Computed values

LaAg2Sb2 (lanthanum silver antimonide) in Cmcm by r²SCAN+rVV10 → electric field gradient Vzz at La 2.20 ×10²¹ V/m², La quadrupolar asymmetry parameter ηQ 0.47, magnitude of the La quadrupole coupling constant 11.0 MHz, position of the highest-frequency peak in the lanthanum NQR spectrum 2.29 MHz